organosilicate glass (SiCOH) with CH2 as a quarter of its bridges (modelled as Si32C16O48H32), one Xe atom, at one cell's bottleneck, in a ring of 8 Si, 1 C and 7 O atoms, centred 1.81 Å from the nearest atom of the undisturbed glass, closest contact Xe to H 2.71 Å, at the transition state; r2SCAN+rVV10 (remark: the glass is a bond-switching model); xenon partial charge from Bader analysis 0.05 e; maximum host-atom displacement 1.48 Å; glass deformation energy E_def 0.89 eV
amorphous Si3N4 (NH2: 4.3 nm⁻², NH: 4.3 nm⁻²), Xe atom (no bond to the surface) of reacted XeF2 (split into Xe (with no bond to the surface) and 2 × F (on Si)), adsorption density 0.86 nm⁻²; r2SCAN on r2SCAN+rVV10 geometries (remark: one small patch, and a learned potential made the glass; the surface is metastable, as it has a lower form; other products may be lower); ground-state partial charge on Xe from Bader analysis 0.01 e; Bader charge on core-ionised Xe, counting the hole's positive charge 0.98 e; Bader electron gain ΔN of the adsorbate in response to core ionization (overestimates the transferred charge) 0.06
Si4O5N2 (amorphous), one Xe atom, TS geometry, bottleneck site of one supercell, within a ring formed by 7 Si, 2 N and 5 O atoms, centred 1.6 Å from the closest atom of the undistorted network, shortest contact Xe···O = 2.56 Å; r2SCAN+rVV10 (remark: a learned potential made the glass); xenon partial charge from Bader analysis 0.07 e; maximum host-atom displacement 1.27 Å; glass deformation energy E_def 3.25 eV